Computed values

Task: estimate the rev-vdW-DF2 result for the elementary step SiI₂CH₃* + * → SiICH₃* + I* on Mo₃Si(110) with Si termination.
Answer: Si-I distance in the transition state (breaking bond) 3.33 Å, magnitude of the transition state's imaginary frequency (rigid slab) 86 cm-1, net Bader charge on the adsorbate in the transition state -0.35 e and zero-point correction to the forward barrier -0.02 eV

Task: estimate the rev-vdW-DF2 result for SiFI₃(ads) → SiFI₂(ads) + I(ads) on NiSi(111) with mixed Ni/Si termination.
Answer: Si-I distance in the transition state (breaking bond) 2.58 Å, magnitude of the transition state's imaginary frequency (rigid slab) 12 cm-1, net Bader charge on the adsorbate in the transition state -0.13 e and zero-point correction to the forward barrier -0.02 eV

Task: estimate the rev-vdW-DF2 result for the reaction SiI* + H* → HI* + Si* on Si-terminated TiSi(210) (axes b < c < a) (remark: the saddle is only one stage's, and another may be higher; DFT didn't follow the whole path).
Answer: Si-I distance in the transition state (breaking bond) 2.91 Å, I-H distance in the transition state (forming bond) 1.82 Å, magnitude of the transition state's imaginary frequency (rigid slab) 429 cm-1, net Bader charge on the adsorbate in the transition state -0.47 e and zero-point correction to the forward barrier -0.07 eV

Q: What does rev-vdW-DF2 give for SiI₂(ads) → SiI(ads) + I(ads) on CoSi(100) with mixed Co/Si termination?
A: The Si-I distance in the transition state (breaking bond) is 3.30 Å, the magnitude of the transition state's imaginary frequency (rigid slab) is 24 cm-1, the net Bader charge on the adsorbate in the transition state is -0.18 e and the zero-point correction to the forward barrier is -0.01 eV.

Task: estimate the rev-vdW-DF2 result for the reaction SiF₂I(a) → SiF₂(a) + I(a) on PtSi(011), Si termination, b < a < c axis convention.
Answer: Si-I distance in the transition state (breaking bond) 2.92 Å, magnitude of the transition state's imaginary frequency (rigid slab) 95 cm-1, net Bader charge on the adsorbate in the transition state 0.01 e and zero-point correction to the forward barrier -0.02 eV